{"formula": "AgRuY3", "sg": "C2/m", "xc": "r²SCAN", "average interband ε₂ between 800 and 2500 nm": 37}
{"formula": "Zr3PdPt2InAl2", "sg": "Amm2", "xc": "r²SCAN", "average interband ε₂ between 800 and 2500 nm": 26}
{"formula": "La2Zn3Ge6", "sg": "Cmcm", "xc": "r²SCAN", "average interband ε₂ between 800 and 2500 nm": 22}
{"formula": "Pb3NiEr5", "sg": "P63/mcm", "xc": "r²SCAN", "average interband ε₂ between 800 and 2500 nm": 29}
{"formula": "Sr3Bi4", "sg": "Cmcm", "xc": "r2SCAN+rVV10", "average interband ε₂ between 800 and 2500 nm": 17}
{"formula": "InPd3Zr2", "sg": "P-3m1", "xc": "r²SCAN", "average interband ε₂ between 800 and 2500 nm": 40}
{"formula": "Ga2Zn4Sr", "sg": "Cmmm", "xc": "r²SCAN", "average interband ε₂ between 800 and 2500 nm": 30}
{"formula": "Pt9Sc5Si7", "sg": "P-6", "xc": "r²SCAN", "average interband ε₂ between 800 and 2500 nm": 19}